Formula  Symmetry  System  Functional  Remark  Reduction of the lattice thermal conductivity at 300 K [%]  Added thermal resistivity at 300 K [m K/kW]
ZnInGaO₄  R3m, no. 160  K_In center, ordered structure, charge state -2, phonon-carrier scattering neglected, defect concentration 1×10²⁰ cm⁻³, directionally averaged  r2SCAN + T-matrix and Boltzmann transport  this method missed its lab check on dopants that give free carriers; the defect's scattering is probably a little low; the real, disordered material conducts heat much less well; probably a little high, from the phonon mesh  13  6.4
wurtzite InN  -  W_In center, charge state +3, free-carrier scattering neglected, defect concentration 1 × 10²⁰ cm⁻³, directionally averaged  PBEsol (partly with r2SCAN force constants) + T-matrix and Boltzmann transport  the same calculation in r2SCAN missed its lab check on dopants that give free carriers; the defect's scattering is probably a little low; from a small supercell, whose images affect the defect strongly; the host's gap nearly or wholly closes in this functional  56  12
C  Fd3̄m, no. 227  Liᵢ center, charge 0, 1 unpaired e⁻, defect conc. 1E20/cm³  PBEsol (partly with r2SCAN force constants) + T-matrix and Boltzmann transport  the same calculation in r2SCAN missed its lab check; leaves out scattering by the defect's spin or reorientation; from a small supercell, whose images affect the defect strongly  58  0.61
zincite (ZnO)  -  N_O center, q = +1, S = 2/2, n_def = 1×10²⁰ cm⁻³, without phonon–carrier scattering, orientational average  r2SCAN + T-matrix and Boltzmann transport  this method missed its lab check on dopants that give free carriers; the defect's scattering is probably a little low; leaves out scattering by the defect's spin or reorientation; sensitive to a small gap between the defect's levels  29  8.4
4H-SiC  -  Ir_C center, 4H phase, Ir displaced from the quasi-cubic C site on relaxation, -1 charge state, 1×10²⁰ defects per cm³, without phonon-electron scattering, isotropic average  PBEsol (partly with r2SCAN force constants) + T-matrix and Boltzmann transport  the same calculation in r2SCAN missed its lab check on dopants that give free carriers; the defect's scattering is probably a little low; from a small supercell, whose images affect the defect strongly  75  7.2
m-HfO₂  -  B_Hf center, charge state +3, off-site B (interstitial–vacancy-like), free-carrier scattering neglected, defect concentration 1×10²⁰ cm⁻³, directionally averaged  HSE06 (partly with r2SCAN force constants) + T-matrix and Boltzmann transport  the same calculation in r2SCAN missed its lab check on dopants that give free carriers; the defect's scattering is probably a little low; the host's anharmonic force constants fit less well than usual  31  34
diamond cubic Si  Fd3̄m, no. 227  S_Si center, neutral defects at 1e20 cm⁻³  PBEsol (partly with r2SCAN force constants) + T-matrix and Boltzmann transport  the same calculation in r2SCAN missed its lab check; rough, as its electronic state depends on the k-points; the force constants are rough; sensitive to a small gap between the defect's levels  58  10
monoclinic Ga₂O₃  -  Asᵢ center, charge state +5, free-carrier scattering neglected, defect concentration 1 × 10²⁰ cm⁻³, directionally averaged  HSE06 (partly with r2SCAN force constants) + T-matrix and Boltzmann transport  the same calculation in r2SCAN missed its lab check on dopants that give free carriers; the defect's scattering is probably a little low; probably a little high, from the phonon mesh  38  37